formula  space group  functional  result
cubic Ba2LuTaO6  Fm-3m, cubic  r2SCAN  Ba 5p orbital occupancy per atom 5.9; barium 5p band centre (filled states only, valence band top at zero) -10.73 eV; Lu 5d orbital occupancy per atom 1.3; lutetium 5d band centre (filled states only, valence band top at zero) -2.55 eV; Lu 4f orbital occupancy per atom 14; lutetium 4f band centre (filled states only, valence band top at zero) -1.35 eV
Sr2FeTaO6  P21/c  r2SCAN+U  Fe 3d orbital occupancy per atom 5.6; iron 3d band centre (filled states only, valence band top at zero) -5.51 eV; Ta 5d orbital occupancy per atom 2.4; tantalum 5d band centre (filled states only, valence band top at zero) -3.68 eV; O 2p orbital occupancy per atom 5.1; oxygen 2p band centre (filled states only, valence band top at zero) -2.20 eV
monoclinic SbS6IF6  P2/c, monoclinic  r2SCAN+rVV10  I 5p orbital occupancy per atom 4.8; iodine 5p band centre (filled states only, valence band top at zero) -1.43 eV; F 2p orbital occupancy per atom 5.6; fluorine 2p band centre (filled states only, valence band top at zero) -3.96 eV
orthorhombic Ba3Pd  Imm2, orthorhombic  r2SCAN+rVV10  Ba 5p orbital occupancy per atom 6.0; Ba 5p-band center vs. EF (occupied states) -14.47 eV; Pd 4d orbital occupancy per atom 9.7; Pd 4d-band center vs. EF (occupied states) -2.86 eV